Computed values

ThFe3MnBi3O12 (R3)
functional: DFT (r2SCAN)
magnetic moment: 0.00 μB per atom

Fe2ZnS4 (Pmn2_1)
functional: hybrid DFT (HSE06)
theoretical band gap: 2.28 eV